{"compound": "NbWMoSe6", "space_group": "P3m1, No. 156", "method": "rVV10", "average DOS within approximately ±0.2 eV of the Fermi level [states/eV per atom]": 0.341, "Voigt–Reuss–Hill shear modulus [GPa]": 29.44, "Young's modulus E in the Hill approximation [GPa]": 73.86, "C11 [GPa]": 156.4, "C12 [GPa]": 44.67, "C13 [GPa]": 16.93}
{"compound": "Ir7Hg", "space_group": "Fm-3m, No. 225", "method": "HSE06", "remark": "doubtful", "average DOS within approximately ±0.2 eV of the Fermi level [states/eV per atom]": 0.543}
{"compound": "PdPt4", "space_group": "C2/m, No. 12", "system": "at 4 GPa", "method": "r2SCAN", "average DOS within approximately ±0.2 eV of the Fermi level [states/eV per atom]": 1.758}
{"compound": "Co2AgCuAl6", "space_group": "P3m1, No. 156", "method": "r2SCAN", "average DOS within approximately ±0.2 eV of the Fermi level [states/eV per atom]": 0.344}
{"compound": "Ta2Zn", "space_group": "Fmmm", "method": "r2SCAN", "average DOS within approximately ±0.2 eV of the Fermi level [states/eV per atom]": 0.693, "mean magnitude of the group velocity on the Fermi surface [10⁵ m/s]": 4.669}
{"compound": "BaMnAlIn2", "space_group": "P4/mmm, No. 123", "method": "WC", "average DOS within approximately ±0.2 eV of the Fermi level [states/eV per atom]": 0.461}
{"compound": "W2Ru5Ni", "space_group": "Amm2", "system": "-1% biaxial strain in the (001) plane", "method": "MS-B86bl", "average DOS within approximately ±0.2 eV of the Fermi level [states/eV per atom]": 0.609}
{"compound": "Ti3Pt", "space_group": "Pm-3m, No. 221", "method": "r2SCAN", "average DOS within approximately ±0.2 eV of the Fermi level [states/eV per atom]": 1.384, "mean magnitude of the group velocity on the Fermi surface [10⁵ m/s]": 2.204}
{"compound": "IrSb", "space_group": "P63mc", "method": "PBEsol", "average DOS within approximately ±0.2 eV of the Fermi level [states/eV per atom]": 0.455, "mean magnitude of the group velocity on the Fermi surface [10⁵ m/s]": 7.105, "energy relative to the P63/mmc phase [meV/atom]": 522.2}
{"compound": "Mn3Fe3PtCo", "space_group": "P4mm, No. 99", "system": "+1.5% biaxial strain in the (001) plane, other dimensions held", "method": "PBEsol", "remark": "doubtful", "average DOS within approximately ±0.2 eV of the Fermi level [states/eV per atom]": 1.218, "spin polarization near E_F [%]": 1.71, "largest on-site spin moment [Bohr magnetons]": 2.086, "ΔE vs. the undeformed cell [meV/atom]": 6.464, "average in-plane stress (tensile positive) [GPa]": 6.297}
{"compound": "V2GaC MAX phase", "method": "PBEsol", "average DOS within approximately ±0.2 eV of the Fermi level [states/eV per atom]": 0.559}
{"compound": "Pd2Se3", "space_group": "R-3, No. 148", "system": "on the lattice of Pd2Te3", "method": "r2SCAN", "average DOS within approximately ±0.2 eV of the Fermi level [states/eV per atom]": 0.506}
{"compound": "Ca2Pt2Al", "space_group": "Immm, No. 71", "method": "BLYP", "average DOS within approximately ±0.2 eV of the Fermi level [states/eV per atom]": 0.429}
{"compound": "AuSn4Sb", "space_group": "R-3m", "method": "optB86b-vdW", "average DOS within approximately ±0.2 eV of the Fermi level [states/eV per atom]": 0.441}
{"compound": "hcp Ru", "space_group": "P6_3/mmc, No. 194", "method": "MS-PBEl", "average DOS within approximately ±0.2 eV of the Fermi level [states/eV per atom]": 0.760, "E − E_fcc [meV/atom]": -119.8}
{"compound": "VMnGa", "space_group": "I4mm", "method": "PBEsol", "average DOS within approximately ±0.2 eV of the Fermi level [states/eV per atom]": 1.047, "mean magnitude of the group velocity on the Fermi surface [10⁵ m/s]": 2.094, "Voigt–Reuss–Hill shear modulus [GPa]": 93.79, "Young's modulus E in the Hill approximation [GPa]": 243.4, "C11 [GPa]": 318.0, "C12 [GPa]": 154.3}
{"compound": "NiV2Se6", "space_group": "C2/m", "system": "on the lattice of NiNb2Se6", "method": "optPBE-vdW", "average DOS within approximately ±0.2 eV of the Fermi level [states/eV per atom]": 0.309}
{"compound": "Pt2In3", "space_group": "P-3m1", "system": "-4.5% uniaxial strain along [0001]", "method": "r2SCAN", "average DOS within approximately ±0.2 eV of the Fermi level [states/eV per atom]": 0.210, "uniaxial stress (+ tensile, − compressive) [GPa]": -8.501}
{"compound": "LaAgIn5", "space_group": "P4/mmm, No. 123", "method": "PBEsol", "average DOS within approximately ±0.2 eV of the Fermi level [states/eV per atom]": 0.437}
{"compound": "Zr4Ti2BSb2", "space_group": "Amm2", "method": "PBEsol", "average DOS within approximately ±0.2 eV of the Fermi level [states/eV per atom]": 0.399}
{"compound": "Cr2C", "space_group": "I4/mcm, No. 140", "system": "on the lattice of Cr2B", "method": "WC", "average DOS within approximately ±0.2 eV of the Fermi level [states/eV per atom]": 0.891}
{"compound": "CaPdGa2Ge", "space_group": "I4mm, No. 107", "method": "PBEsol", "average DOS within approximately ±0.2 eV of the Fermi level [states/eV per atom]": 0.332}
{"compound": "NiPtCu3", "space_group": "Imm2, No. 44", "method": "r2SCAN", "average DOS within approximately ±0.2 eV of the Fermi level [states/eV per atom]": 0.787}
{"compound": "MoRhCo", "space_group": "P2_1/m, No. 11", "method": "HSE06", "average DOS within approximately ±0.2 eV of the Fermi level [states/eV per atom]": 0.608}